- YZr3N4 (Pm-3m), neutral N vacancy (next to 6 Zr), 32-atom cell: GGA-PBEsol density of states within about 0.4 eV of the Fermi level 0.304 states/eV per atom
- intermetallic MgLaRh<sub>4</sub> (F-43m), neutral antisite Rh on the Mg sublattice, 24 atoms per supercell: HSE density of states within about 0.4 eV of the Fermi level 0.719 states/eV per atom